Calculated properties

LAK on r²SCAN geometries predicts that a Ga atom (bonded to 5 O at 1.88 to 1.97 Å) in amorphous Ga2O3 (undefected host, quenched structure no. 5) (remark: such values missed their lab check; a learned potential made the glass) has a gallium-71 quadrupolar coupling C_Q of 14.3 MHz.
r²SCAN gives a Ga atom (bonded to 4 O and 1 H; to 4 O without the defect; 1.81 Å from the defect) at an O vacancy with one H 2.1 Å away (charge -1; as H on metal; the missing O was bonded to 3 Ga; the metals nearest to the vacant site are Ga at 1.5 Å, Ga at 1.7 Å, Ga at 2.5 Å, Ga at 3.5 Å and Zn at 3.5 Å) in amorphous Ga-Zn-O with Ga:Zn = 5:1 (remark: such values missed their lab check; a learned potential made the glass; metals trap two of the electrons) a gallium-71 quadrupolar coupling C_Q of -17.5 MHz and an electric field gradient asymmetry parameter of 0.54.